DFT results

Compound  System  Functional  Remark  Result
clean (0001) surface of ruthenium  reaction Ru(acac)3 → C15H20O6Ru* + H* (by C-H scission; Ru(acac)3 = tris(acetylacetonato)ruthenium) at a full inhibitor layer of butanethiol (bound by BuSH → C4H9S* + ½ H2; 5.7 per nm²), less one molecule per cell,, supercell area 1.57 nm², p_gas = 10 Pa  transition-state theory on r²SCAN+rVV10  not checked against measurements; a product has no bond to the surface, and might desorb; with estimated vibrations  log10 of the backward rate constant (s⁻¹) at 250 °C 3.9
TiN(100) (clean surface)  reaction [C7H8N]* + MoO2Cl2 → Cl* + [C7H8N]MoO2Cl at a full inhibitor layer of p-toluidine (bound by toluidine → C7H8N* + ½ H2; 5.6 per nm²), less one molecule per cell,, 1.78 nm² of surface per supercell  rev-vdW-DF2//r²SCAN+rVV10  not checked against measurements; in the adsorbed product the ligand only bridges to the surface  ΔE_rxn (separated reactants → adsorbed products) -0.94 eV
a-HfO₂ slab with 6.7 surface OH per nm²  reaction O-H* + Hf(OiPr)4 → O-Hf(OiPr)3* + iPrOH (Hf(OiPr)4 = tetraisopropoxohafnium) at a full inhibitor layer of aniline (bound by aniline + OH* → C6H6N* + H2O; 4.2 per nm²), supercell area 1.19 nm², p_gas = 10 Pa  transition-state theory on ωB97M-V//r²SCAN+rVV10  not checked against measurements; a surface atom is drawn up, over an unknown barrier; an unconfirmed saddle; crowded by its periodic images; one patch of a glass that a learned potential made; with estimated vibrations  log10 of the net rate per site in s⁻¹ at 150 °C, ignoring competing reactions -12.6; log10 of the net rate per site in s⁻¹ at 250 °C, ignoring competing reactions -11.2; log10 of the net rate per site in s⁻¹ at 350 °C, ignoring competing reactions -10.2
clean (110) surface of tungsten  reaction HfCl4 → HfCl3* + Cl* at a full inhibitor layer of CF3C2H4SH (bound by CF3C2H4SH → C3H4SF3* + ½ H2; 6.1 per nm²), 1.48 nm² of surface per supercell  rev-vdW-DF2//r²SCAN+rVV10  not checked against measurements; a product has no bond to the surface, and might desorb; includes a rearrangement of the surface; the inhibitors move aside, over an unknown barrier  ΔE_rxn (separated reactants → adsorbed products) 0.37 eV
clean (111) surface of copper  reaction [C6H5O]* + HfCl4 → Cl* + [C6H5O]HfCl3 at a full inhibitor layer of phenol (bound by phenol → C6H5O* + ½ H2; 4.7 per nm²), less one molecule per cell,, supercell area 1.48 nm², p_gas = 10 Pa  transition-state theory on r²SCAN+rVV10  not checked against measurements; no saddle was found; the products lie above the transition state; with estimated vibrations  log10 of the reactive sticking probability at 250 °C 0.0
methylated amorphous SiO2 (a model of SiOCH), with 2.8 Si-CH3 and 1.4 OH per nm²  reaction O-H* + AlH3(NMe3) → O-AlH2(NMe3)* + H2 (AlH3(NMe3) = trihydrido(trimethylamine)aluminium) at a full inhibitor layer of (dimethylamino)trimethylsilane (bound by SiMe3(NMe2) + H* → SiC3H9* + C2H7N; 0.7 per nm²), 1.45 nm² cell, gas at 10 Pa  transition-state theory on rev-vdW-DF2//r²SCAN+rVV10  not checked against measurements; one patch of a glass that a learned potential made; the slab may have a lower form; with estimated vibrations  log10 of the first-order rate constant for reaction of the adsorbed species, in s⁻¹, at 250 °C -1.1
Mo(110) + (2×1)-O(3-fold hollow) at θ = 1/2  reaction MoCl5 → MoCl4* + Cl* at a full inhibitor layer of butanethiol (bound by BuSH → C4H9S* + ½ H2; 5.0 per nm²), less one molecule per cell,, 1.82 nm² of surface per supercell  r²SCAN+rVV10  not checked against measurements; a product has no bond to the surface, and might desorb; the reference layer relaxed to a lower form  ΔE_rxn (separated reactants → adsorbed products) -1.75 eV